Computed values

## α-cristobalite SiO₂(101) with a single-silanol density of 4.9 nm⁻², reaction O-WF5* + tBuOH → O-WF4(OtBu)* + HF (co-reactant's ligand exchange; following O-H* + WF6 → O-WF5* + HF; the grafted W is bonded to one O of the surface), lateral cell size 1.63 nm²
transition-state theory on rev-vdW-DF2//r2SCAN+rVV10 results
remark: r2SCAN+rVV10 missed its lab check on barriers; a higher saddle may lie on the way
log10 of the rate constant of crossing the barrier in s⁻¹ (from the adsorbed state, 100 °C): -1.5
log10 of the rate constant of crossing the barrier in s⁻¹ (from the adsorbed state, 200 °C): 1.3
log10 of the rate constant of crossing the barrier in s⁻¹ (from the adsorbed state, 300 °C): 3.2
log10 of the rate constant of crossing the barrier in s⁻¹ (from the adsorbed state, 400 °C): 4.5

## otherwise hydrogen-terminated Si(001) 2x1 surface with non-rebonded SB-type steps, reaction Si3H8(g) → SiH(SiH3)2* + H* (dissociative adsorption) at two neighbouring atoms of a step's edge (bare Si and bare Si), lateral cell area of 4.73 nm²
transition-state theory on rev-vdW-DF2//r2SCAN+rVV10 results
remark: r2SCAN+rVV10 missed its lab check on barriers; a spin crossing wasn't calculated; its electronic state is in doubt
log10 of the rate constant of crossing the barrier in s⁻¹ (from the adsorbed state, 800 °C): 11.4
log10 of the rate constant of crossing the barrier in s⁻¹ (from the adsorbed state, 1000 °C): 11.7